Simulation summary

orthorhombic Zr3FeAu in Fmmm, orthorhombic by r²SCAN → DOS at the Fermi level (SOC included) 0.90 per eV per atom